Computed values

intermediate of the gas-phase ligand exchange Mo(CH2CHCH2)Cp(CO)2 + TiCl4 → MoCpCl(CO)2 + Ti(CH2CHCH2)Cl3, 2S+1 = 1, both reactant-side and product-side bonds present by ωB97X-D3(BJ) -> d(Ti–C) for the bond formed by the reaction 2.16 Å, Ti-C MBO (bond formed on reaction) 1.02